Simulation summary

According to r2SCAN with HSE06 band edges, Nb₂ZrZnO₈ in P2, no. 3 has an n-type doping limit below the CBM of 0.82 eV.